Calculated properties

| Crystal | Symmetry | Case | Functional | Remark | Integrated spin magnetization in the atom's Voronoi volume [electrons] |
|---|---|---|---|---|---|
| HfO2 | Pca21 | N on O's site next to Sc on Hf's site, charge +1, spin 1/2, on the O site with 3 Hf at a mean 2.10 Å, about C1 symmetry, nucleus: Hf with 6 O at 2.04 to 2.21 Å and 1 N at 2.19 Å, 2.19 Å from the atom with the most spin | PBEsol on HSE06 geometries | the electron may be partly the host's own | -0.006 |